{"formula": "CaScPd2Al4", "sg": "Amm2, #38", "xc": "DFT (r2SCAN)", "real part ε1 of the complex permittivity for 633 nm light": -2.7, "ε2 at 633 nm": 18}
{"formula": "Cs2Li2CeS4", "sg": "C2/m, #12", "xc": "r²SCAN+rVV10", "density of states effective mass for electrons [m0]": 27, "electron effective density of states (Nc) at 300 K [cm⁻³]": 3.5e+21, "energy difference between the first and second conduction bands [eV]": 0.01, "effective mass of a hole (m*h) [m0]": 1.4, "hole DOS mass mdh [m0]": 1.4, "effective density of states in the valence band at 300 K [cm⁻³]": 4.3e+19}
{"formula": "Li3Nb4O12", "sg": "P1, #1", "xc": "DFT (r2SCAN)", "elastic stiffness constant C11 [GPa]": 163, "elastic stiffness constant C12 [GPa]": 50.7, "elastic stiffness constant C13 [GPa]": 69.7, "elastic stiffness constant C22 [GPa]": 158, "elastic stiffness constant C23 [GPa]": 55.4, "elastic stiffness constant C33 [GPa]": 213}
{"formula": "BaInPbH", "sg": "P3m1", "xc": "r²SCAN+rVV10", "Ba 5p orbital occupancy per atom": 5.9, "mean energy of the filled barium 5p states measured from the valence band edge [eV]": -14.05, "In 5s orbital occupancy per atom": 1.1, "mean energy of the filled indium 5s states measured from the valence band edge [eV]": -6.09, "In 5p orbital occupancy per atom": 2.2, "mean energy of the filled indium 5p states measured from the valence band edge [eV]": -3.30}